With r²SCAN+U, we obtain for Ca2MnNbO6 (P21/c, monoclinic) an elastic constant (C44) of 105 GPa, an elastic constant (C55) of 93.4 GPa, an elastic constant (C66) of -92.8 GPa, an elastic constant (C15) of -9.9 GPa, an elastic constant (C25) of 4.4 GPa and an elastic constant (C35) of -9.8 GPa. Calculations on MgSc2NbN4 (P2/m, monoclinic) with r²SCAN yield a reflectance (450 nm) of 29 %, a reflectance (550 nm) of 20 %, a reflectance (633 nm) of 16 % and a reflectance (650 nm) of 15 %. With HSE06, we obtain for Y2Zr2O5Se2 (I4/mmm, tetragonal) a calculated least direct gap of 2.69 eV, a calculated band gap with spin-orbit coupling of 2.53 eV and a calculated least direct gap with spin-orbit coupling of 2.53 eV. Calculations on C7H12AlBCl6N2 (P21, monoclinic) with HSE06 yield a calculated least direct gap of 3.89 eV and a calculated band gap with spin-orbit coupling of 3.89 eV. With r²SCAN+U, we obtain for TlNpSn2I8 (P2/m, monoclinic) a nearest neighbours (Sn–I) of 3.09 Å, a nearest neighbours (Np–I) of 3.13 Å and a nearest neighbours (Tl–I) of 3.40 Å. With r²SCAN, we obtain for Hf2VB6 (P6/mmm) a mean Bader charge (Hf) of 1.70 e, a mean Bader charge (V) of 1.27 e and a mean Bader charge (B) of -0.78 e. With r²SCAN, we obtain for Y2NiRu (P4/mmm, tetragonal) an elastic constant (C11) of 168 GPa, an elastic constant (C12) of 72.7 GPa, an elastic constant (C13) of 60.2 GPa, an elastic constant (C33) of 180 GPa, an elastic constant (C44) of 40.6 GPa and an elastic constant (C66) of 56.5 GPa. With r²SCAN, we obtain for KHgPd2F8 (P-1, triclinic) a states at the Fermi level of 0.19 per eV per atom. Calculations on Y2MgPd2 (P4/mbm, tetragonal) with r²SCAN yield an electrons per atom (filled shells, Y 4d) of 2.1, a band centre from the Fermi level (filled shells, Y 4d) of -2.25 eV, an electrons per atom (filled shells, Pd 4d) of 9.4 and a band centre from the Fermi level (filled shells, Pd 4d) of -3.49 eV. With r²SCAN+U, we obtain for TiTaO4 (P21/c, monoclinic) an energy of formation of -3.23 eV/atom. Calculations on ScHf3Te8 (R-3m, rhombohedral) with r²SCAN+rVV10 yield a unscreened plasma energy of free electrons of 2.57 eV, a least unscreened plasma energy over polarisations of 1.73 eV, a lowest plasmon of 16.98 eV, a plasmonic quality −ε1/ε2 at 633 nm of 0.04, a sunlight absorbed by an opaque piece of 61 % and a daylight through a 10 nm film of 48 %. Calculations on LaBi2O4Te (P4/mmm, tetragonal) with r²SCAN yield a mean Bader basin volume (La) of 17.5 Å³, a mean Bader basin volume (Bi) of 21.7 Å³, a mean Bader basin volume (O) of 13.9 Å³ and a mean Bader basin volume (Te) of 44.2 Å³.